Calculated properties

Within SevenNet-0 (machine-learned potential), Cs2MoI6 in P-3m1 is found to have a lowest optical phonon at the zone centre (negative if imaginary) of 21.66 cm⁻¹. Li3TaNb2Co3Al3 in Imm2 (Imm2 order with 100% unlike pairs) was studied in DFT-PBEsol, where its volume equals 13 Å³ per atom. Within AM05, rhombohedral AgCa2Cl6Li in R3 (-1% biaxial strain in the (0001) plane) (remark: doubtful) is found to have a hole mass (harmonic mean over directions) of 3.615 m_e. Within vdW-DF2, rhombohedral Fe3O7P in R3m (on the lattice of Ni3PO7) is found to have a net magnetic moment of 0.4 μB per atom. Within DFT (LDA), SrAg3Ga2 in P6/mmm is found to have a volume of 19 Å³ per atom. Within PET-OMat-S (machine-learned potential), hexagonal Ni3RuSi2 in P-6m2 is found to have a formation energy of -0.4 eV per atom. trigonal Mo2Se6Ti in P3m1 (+1.8% shear strain between [1-100] and [11-20]) was studied in GFN1-xTB (tight binding), where its density of states within about 0.2 eV of the Fermi level equals 0.523 states/eV per atom, its energy relative to the unstrained cell equals 0.796 meV/atom and its shear stress equals 0.717 GPa. ferruccite (NaBF4) in Cmcm (-1.2% uniaxial strain along [001]) was studied in DFT-PBEsol (remark: without LO-TO splitting), where its highest zone-center phonon frequency equals 1085 cm⁻¹.